Calculated properties

α-cristobalite SiO2(101) surface with 4.9 single silanol groups per nm², band of the C-C stretch of CH bonded to two C and Ru (mixed with the bend of CH bonded to two C and Ru; scissor of CH2 bonded to C and Ru; one mode per cell) at the reacting site after the step O-H* + Ru(EtCp)(dmpd) → O-Ru(dmpd)* + EtCpH (dmpd = 2,4-dimethylpentadienyl), in-plane cell area of 1.6 nm² by r2SCAN+rVV10 (remark: the product may have lower forms) => d_avg of the bonds involved in the stretching mode 1.430 Å, Cartesian force constant of the bonded pair projected onto the bond axis 27.5 eV/Å², contrib. of named motion to band 33 %